Computed values

Crystal & System & Theory & Remark & Bader charge of C (ground state) [e] & Bader charge of C (with the core hole, counting its charge) [e] & Adsorbate's gain of Bader electrons with the core hole (which overstates the charge transfer) \\
\hline
fluorinated m-HfO₂(001) with 7.6 bridging F/nm² & C atom (bonded to 2 H, C and S) of intact adsorbed EtSH, coverage 0.95 per nm² & r2SCAN on r2SCAN+rVV10 geometries & one of several forms of this termination; the surface is metastable, as it has a lower form & -0.05 & -1.07 & 0.13 \\
bare β-Si₃N₄ (101̄0) surface & C atom (bonded to 3 H and C) of intact adsorbed EtSH, coverage 0.76 per nm² & r2SCAN on r2SCAN+rVV10 geometries & - & 0.09 & -1.11 & 0.11 \\